First-principles data

According to PET-OMat-S (machine-learned potential), RhNi3 (space group No. 139) has a ΔH_f of 0.02 eV atom⁻¹.
According to GW (G0W0 from r²SCAN), Ca2In2Se5 (space group P-3m1) has a calculated band-gap energy of 1.44 eV.
At the DFT-HSE06 level, LiNb3O8 (space group No. 15) (remark: without LO-TO splitting) shows a highest phonon wavenumber at q = 0 (without LO–TO splitting) of 915 1/cm.
According to DFT-HSE06, MoAg2Cu (space group I4/mmm) has a calculated band-gap energy of 0.00 eV.
At the DFT (LDA) level, MgSnSeO6 (space group No. 149) shows a G_H of 65.94 GPa, a Young's modulus E in the Hill approximation of 170.1 GPa, a C11 of 303.1 GPa, a C12 of 141.7 GPa and a C13 of 59.26 GPa.
According to SG4, Ac2O2Se (space group No. 164) has a calculated band-gap energy of 2.23 eV.
At the DFT-r2SCAN level, Nb3Al2 (space group No. 127) (remark: without LO-TO splitting) shows a highest phonon wavenumber at q = 0 (without LO–TO splitting) of 477 1/cm.
According to DFT-r2SCAN, AuAg2Zn (space group No. 139) (fixed AuCu2Zn cell) has an electrical resistivity at 300 K of 2.6 μΩ·cm.
According to DFT-HSE06, Sc2S (space group No. 186) has a ΔH_f of -1.36 eV atom⁻¹.
According to DFT-PBEsol, Li3ClIBr (space group No. 9) (remark: doubtful) has a hole conductivity effective mass (directional harmonic mean) of 1.528 m_e.
At the DFT-PBEsol level, BaPbLu4O8 (space group No. 38) (-3% (001) biaxial strain) (remark: without LO-TO splitting) shows a highest phonon wavenumber at q = 0 (without LO–TO splitting) of 611 1/cm.
According to MACE-MPA-0 (machine-learned potential), Sn2Si7C (space group No. 160) (+0.75% (0001) biaxial strain) has a cell volume per atom of 21.3 Å³/atom.
At the DFT-PBEsol level, GePb2Si2C4Sn (space group P1) (remark: doubtful) shows an average electron effective mass of 0.32 m_e.
According to r²SCAN0, Mg2ZnN2 (space group I4/mmm) (-2.4% biaxial strain in the (100) plane) has a calculated lowest direct bandgap of 2.170 eV.
At the HISS level, SrFe2C2 (space group No. 139) shows a mean density of states in a window of roughly ±0.2 eV centred on E_F of 0.136 states/eV per atom.
According to DFT-r2SCAN, Mg3Zn2S5 (space group R3m) has a ΔH_f of -1.38 eV atom⁻¹.